Within DFT-PBEsol, Mg3Cd5O8 (Pm) (on the lattice of Mg3Zn5O8) is found to have a theoretical smallest direct gap of 0.636 eV.
GeSiO₄ (Cmmm, orthorhombic) (+3% uniaxial strain along [010], other dimensions held) was studied in optB88-vdW, where its energy relative to the unstrained cell equals 10.95 meV/atom and its uniaxial stress, positive in tension equals 12.36 GPa.
Within DFT-PBEsol, MnFeCo₃Ni₃ (P4̄m2, tetragonal) (-3% biaxial strain in the (001) plane) is found to have a magnetic moment of 1.39 μB per atom.
YTlOSe (Pmm2) (+0.8% biaxial strain in the (010) plane) was studied in DFT-PBE, where its lattice constant a equals 3.839 Å, its lattice constant b equals 4.595 Å, its lattice constant c equals 6.754 Å, its density equals 5.411 g/cm³, its mean distance to the nearest neighbour equals 2.510 Å and its shortest distance from Tl to its first shell of neighbours equals 2.977 Å.